Calculated properties

* TaF2* + H* → TaF* + HF* on the N-terminated ε-TaN(10-11) surface: harmonic transition-state theory on rev-vdW-DF2 (remark: this method missed its lab check on barriers; freeing the products takes more than this barrier; only an estimate, as no saddle converged; a reactant or product has no intact minimum) 200 °C forward rate constant per site at unit coverages, log10(k/s⁻¹) -16.7, 300 °C forward rate constant per site at unit coverages, log10(k/s⁻¹) -11.4, 400 °C forward rate constant per site at unit coverages, log10(k/s⁻¹) -7.6